Calculated properties

We ran HSE06 on an N dangling bond (backed by three Ga) with O in place of the N near the interface of Al2SiO5 on GaN(0001) (Al2SiO5/GaN interface 2, nitrogen-polar (000-1) orientation of the GaN, 1.2 Å into the GaN) (remark: one site in one model; this method missed its lab check) and found that its isotropic N-14 hyperfine coupling constant of the atom with the largest spin density, charge state +1 is 36.8 MHz.
We ran HSE06 on interstitial H near the interface of Si3N4 on the polar faces of Al0.25Ga0.75N (5.0 Å into the amorphous Si3N4 from interface 1, the metal face, (0001), of Al0.25Ga0.75N against Si3N4, bonded to 1 N at charge +1, bonded to 1 Si at charge -1) (remark: one site in one model; this method missed its lab check) and found that its isotropic N-14 hyperfine coupling constant of the atom with the largest spin density, charge state 0 is 31.5 MHz.
We ran HSE06 on V_O–N complex near the a-Al2O3/a-InGaZnO4 interface (at a depth of 1.2 Å in amorphous Al2O3 from interface 1) (remark: one site in one model; this method missed its lab check) and found that its isotropic N-14 hyperfine coupling constant of the atom with the largest spin density, charge state +2 is 24.5 MHz.
We ran HSE06 on V_O with added N near the a-SiO2/a-InGaZnO4 interface (model 2) (at a depth of 1.8 Å in amorphous SiO2 from interface 2) (remark: one site in one model; this method missed its lab check) and found that its isotropic N-14 hyperfine coupling constant of the atom with the largest spin density, charge state +2 is 35.6 MHz.